Computed values

r²SCAN predicts that an O atom (bonded to 3 In and 1 Ga; 3.89 Å from the defect) at interstitial H (charge +1; as a hydroxyl; nearest metals Zn at 2.3 Å, Ga at 2.4 Å, Zn at 2.4 Å, In at 2.6 Å and Zn at 2.7 Å) in a-InGaZnO4 cooled at a rate of 3 × 10¹² K/s (remark: such values missed their lab check; a learned potential made the glass) has a ¹⁷O quadrupole coupling constant (C_Q) of -3.00 MHz and a quadrupolar asymmetry parameter η_Q of 0.46.